Simulation summary

DFT (r2SCAN) gives tetragonal CuBe7Al in I4_1md a net moment of 0.00 μB per atom.

r2SCAN+U predicts that rhombohedral LiMnF3 in R-3 has a net moment of 0.00 μB per atom.

DFT (r2SCAN) gives tetragonal SrAu2Ge2 in I4/mmm a net moment of 0.00 μB per atom.

r2SCAN0 predicts that monoclinic AlGeO3 in C2/m has a net moment of 0.00 μB per atom.

DFT (r2SCAN) predicts that cubic Fe4Ru4AlSi7 in P-43m has a net moment of 0.00 μB per atom.

revTPSS gives tetragonal thorium nitride bromide in P4/nmm a net moment of 0.00 μB per atom.

DFT (r2SCAN) gives rhombohedral Ca4DyO5 in R-3m (remark: 4f moments left out) a net moment of 0.00 μB per atom.

r2SCAN+rVV10 predicts that hexagonal Sc2BiTe in P-6m2 has a net moment of 0.00 μB per atom.

DFT (r2SCAN) predicts that tetragonal neptunium tetraboride in P4/mbm has a net moment of 0.00 μB per atom.

r2SCANh predicts that CdZnAs4 in F222 has a net moment of 0.00 μB per atom.

DFT (r2SCAN) gives tetragonal In2ThO4 in P4/mmm a net moment of 0.00 μB per atom.

r2SCAN+U predicts that orthorhombic Cu2NiO3 in Pmmn has a net moment of 0.00 μB per atom.

hybrid DFT (HSE06) gives zinc-blende CdS in F-43m a net moment of 0.00 μB per atom.

DFT (r2SCAN) gives monoclinic BaCaTaN3 in P2_1 a net moment of 0.00 μB per atom.

r2SCAN+D4 predicts that tetragonal ScSiTe in P4/nmm has a net moment of 0.00 μB per atom.

DFT (r2SCAN) predicts that tetragonal lanthanum silver oxysulfide in P4/nmm has a net moment of 0.00 μB per atom.